First-principles data

PBEsol run on Zr3Fe2Cu, (110)-oriented film, roughly 9 Å in thickness, outermost Cu sites occupied by Ag finished: mean distance to the nearest neighbour = 2.600 Å, height between the outermost atoms = 6.786 Å, distance from a replaced site to the nearest atom of the rest of the film = 2.839 Å
r2SCAN run on AgCu3Ni2Sn2 [R-3m] finished: lattice constant a = 4.315 Å, lattice constant c = 21.17 Å, density = 9.534 g/cm³, mean distance to the nearest neighbour = 2.567 Å, shortest distance between two atoms = 2.493 Å
PBEsol run on TaNi5 [F-43m] finished: density of states within about 0.4 eV of the Fermi level = 0.930 states/eV per atom
PBEsol run on Mg2Cd2S3Te [R3m] finished: elastic Debye temperature = 224.6 K
r2SCAN+rVV10 run on ScIrCoGa [F-43m], Zr substituting for Sc, 1 in 8 finished: substitution energy = -0.22 eV
r2SCAN run on AuGaSe2 [Cc], neutral Ga vacancy, 32-atom cell, from the pure elements (remark: doubtful: it includes the strain energy of another functional's geometry) finished: formation energy = 3.51 eV
HSE06 run on (110)-oriented Sr3Bi2O surface [Cmcm], 11.3 Å thick layer finished: computed band gap = 0.00 eV
HSE06 run on NiFe2Se4 [C2/m] (remark: doubtful) finished: computed band gap = 0.00 eV